Within r2SCAN+rVV10, the etch step (*Si)2(*SiBr)SiBr + HF(g) → (*Si)2(*SiBr)SiF + HBr(g) (HF replacing Br) on Si(100)-(2×1):Br with one Br per dimer atom (1.18 nm² slab model) is found to have a ZPE(TS) − ZPE(adsorbed reactant) of -0.11 eV, a ZPE correction to the transition-state energy relative to the separated reactants of -0.07 eV, a ΔZPE_ads (before reaction) of 0.05 eV and a ZPE contribution to the overall reaction energy (reactants and products both separated) of -0.04 eV.